Computed values

At the r2SCAN+rVV10 level, the reaction PCl3(g) → PCl2* + Cl* (dissociative adsorption; the two halves go to facing atoms of two dimer rows) at whichever two nearby dimer atoms give the lowest path (bare Ge and bare Ge) on clean Ge(001)-(2×1) surface (2.56 nm² cell) shows a new P-Ge bond length in the product of 2.37 Å and a new Cl-Ge bond length in the product of 2.22 Å.